First-principles data

We ran r²SCAN on Mo2Ga2C (P63/mmc) and found that its density of states within about 0.4 eV of the Fermi level is 0.400 states/eV per atom.

We ran r²SCAN on the (10-11) surface of Ti2Cr2C3 (R-3m) (7.6 Å thick) and found that its density of states within about 0.2 eV of the Fermi level is 0.580 states/eV per atom, its spin polarisation near the Fermi level is 18.42 % and its largest spin moment on one atom is 1.658 μB.

When Te substituting for Se (5-fold site) in IrIn6Se2S (P1) (1 in 6) is calculated with PBEsol, the substitution energy is 0.41 eV.

We ran SCAN+rVV10 on the (010) surface of CdHgZnSe3 (Cm) (10.5 Å film) and found that its calculated smallest direct gap is 1.221 eV.

When Fe substituting for Rh in WRh3 (P63/mmc) (1 in 18) is calculated with r2SCAN+rVV10, the density of states within about 0.4 eV of the Fermi level is 0.636 states/eV per atom, the spin polarisation near the Fermi level is 1.53 %, the net spin moment of the cell is 2.094 μB and the largest spin moment on one atom is 2.502 μB.

We ran HSE06+D3 on Hf4Te3SH4Br4 (R3m) and found that its energy of mixing from HfSHBr and HfTeHBr in the R3m structure is 2.366 meV/atom.

We ran LDA on MgY8S4 (I4/m) (remark: doubtful: it includes the strain energy of another functional's geometry) and found that its energy of formation is -1.42 eV per atom.

When a neutral Mn-on-Al antisite defect (Mn_Al) in V3Mn2Al2 (R-3m) (28-site supercell, all Δμ = 0 relative to the elemental phases) is calculated with r²SCAN (remark: doubtful: the cells may be in different spin or electronic states, so their differences needn't come from the stated change), the defect formation energy is 0.62 eV.

We ran LDA on Ni-site Co (CoNi) in Ti3Ni2Si4 (C2/m) (substituted fraction x = 1/8) (remark: doubtful: it includes the strain energy of another functional's geometry) and found that its substitution energy is 0.14 eV.

When the (11-20) surface of CaCuSb (P63/mmc) (4.4 Å thick) is calculated with HSE06, the electron affinity is 2.82 eV.

We ran HSE06 on Ba2YPd3Sb4 (C222) and found that its density of states within about 0.4 eV of the Fermi level is 0.312 states/eV per atom.

When Nb6SnS8 (P-3) is calculated with PBEsol+DMFT, the largest lasting moment of a d shell in the paramagnet is 0.000 μB and the largest instantaneous moment of a d shell is 1.648 μB.

When Cl substituting for S in a sheet of SrS2O6 (25% Cl) is calculated with MS2, the net spin moment of the cell is 1 μB and the largest spin moment on one atom is 0.207 μB.

When the (110) surface of Sc8C2N3 (C2/m) (16.6 Å thick) is calculated with PET-OMAD-S (machine-learned potential), the surface energy is 1.32 J/m².

We ran HSE06 on a (110)-oriented film of Sr4Mg3Zn2 (thickness: approx. 8 Å, indexing: ordered cell) and found that its density of states within about 0.2 eV of the Fermi level is 0.814 states/eV per atom.

We ran HSE06 on a neutral Hf monovacancy (VHf) in L21 HfCo2Ga (32-site supercell, all Δμ = 0 relative to the elemental phases) (remark: doubtful: it includes the strain energy of another functional's geometry) and found that its defect formation energy is 3.22 eV.

When In-site Hg (HgIn) (site 1 of 2) in Pd12CuIn3 (P4/mmm) (substituted fraction x = 1/6) is calculated with HSE06, the density of states within about 0.4 eV of the Fermi level is 0.520 states/eV per atom.

When the (100) surface of NaBTiO4 (I-4) (4.9 Å thick) is calculated with r2SCAN+D3(BJ)-ATM, the electron affinity is 1.53 eV.

We ran LDA on Y3MnAl3Si2 (P-62m) (remark: not the ground state) and found that its volume is 18.2 Å³ per atom.

When Ni3Cu2Ga (C2/m) is calculated with PBEsol, the density of states within about 0.4 eV of the Fermi level is 0.516 states/eV per atom.

When a (001)-oriented film of BaSnCuSe3 (about 9 Å thick, orientation given in the ordered crystal's axes, with tellurium in place of the outermost selenium) is calculated with PBEsol, the density of states within about 0.2 eV of the Fermi level is 0.310 states/eV per atom.

We ran PBEsol on La3RhPt2Sn3 (P31m) and found that its density of states within about 0.4 eV of the Fermi level is 0.421 states/eV per atom.

We ran MACE-MPA-0 (machine-learned potential) on a neutral Co vacancy in V6RhCo (Pm-3) (32-atom cell, from the pure elements) and found that its defect formation energy is 3.07 eV.

When a two-dimensional structure of Sn2PtS6 (C2/m) (1 layer thick) is calculated with rVV10, the hole mass (harmonic mean over directions) is 0.533 m_e.

We ran r²SCAN on CaV3O8 (C2/m) and found that its lattice constant a is 8.500 Å, its lattice constant b is 5.574 Å, its lattice constant c is 6.736 Å, its density is 3.339 g/cm³, its mean distance to the nearest neighbour is 1.774 Å and its β of the conventional cell is 90.00 °.

When As-site Si (SiAs) (site 1 of 2) in Ca8As5P (I-4) (substituted fraction x = 1/10) is calculated with r²SCAN, the substitution energy is 2.31 eV.

We ran HSE06 on Bi-site In (InBi) in Bi2O2Se (bismuth oxyselenide) (I4/mmm) (substituted fraction x = 1/10) and found that its calculated widest gap near the Fermi level is 1.401 eV and its calculated gap between filled and empty levels is 1.401 eV.

We ran PBEsol on Zn-site Ru (RuZn) in Ti2ZnN MAX phase (substituted fraction x = 1/8) and found that its density of states within about 0.4 eV of the Fermi level is 0.623 states/eV per atom.

When Sb-site Ge (GeSb) (site 5 of 5) in In2Al6As3Sb5 (R3m) (substituted fraction x = 1/15) is calculated with PBEsol (remark: doubtful: it relaxed to a cell whose proportions differ from the given one's by over 8%), the substitution energy is 0.70 eV.

We ran rVV10 on Te-site I (I_Te) (site 6 of 7) in Mo3VSeTe7 (P3m1) (substituted fraction x = 1/21) (remark: doubtful) and found that its substitution energy is -0.42 eV.

We ran PBEsol+DMFT on Co2AgCu3 (P3m1) and found that its largest lasting moment of a d shell in the paramagnet is 0.918 μB and its largest instantaneous moment of a d shell is 1.655 μB.

When a neutral vanadium monovacancy (v_V) in V3FeGaSe8 (R3m) (supercell of 26 atoms) is calculated with r2SCAN+rVV10 (remark: doubtful: the cells may differ in a second way, such as a distortion that only some of them made, so their differences needn't come from the stated change), the density of states within about 0.4 eV of the Fermi level is 0.338 states/eV per atom, the spin polarisation near the Fermi level is 36.47 %, the net spin moment of the cell is 11 μB and the largest spin moment on one atom is 2.774 μB.